Task: estimate the r2SCAN meta-GGA result for an O atom (bonded to 2 In and 1 Zn at 1.89 to 2.11 Å) in underdense amorphous InGaZnO4 of density 4.75 g/cm³ (no defects, quench #5) (remark: such values missed their lab check; a learned potential made the glass).
Answer: NQCC C_Q for ¹⁷O 5.34 MHz and EFG asymmetry parameter η 0.41